Li3GdAg4 (Im-3m) by PET-OMat-S (machine-learned potential) (remark: doubtful: the cell and its end members may not have kept one structure) -> mixing energy relative to GdAg and LiAg in the Pm-3m structure 109.6 meV per atom